Simulation summary

compound & case & method & remark & A$_{iso}$(¹⁷⁷Hf) [MHz] & ¹⁷⁷Hf anisotropic hyperfine parameter b (A∥ = a + 2b) [MHz] \\
\hline
baddeleyite-type HfO$_2$ & C atom occupying an O lattice site adjacent to a Si atom occupying a Hf lattice site, charge +3, spin 1/2, on the O site with 3 Hf at a mean 2.08 Å, about C1 symmetry, nucleus: Hf with 7 O at 2.02 to 2.32 Å, 3.35 Å from the atom with the most spin & DD-PBE0 on HSE06 geometries & the isotropic part lacks core polarization & 10.2 & 0.84 \\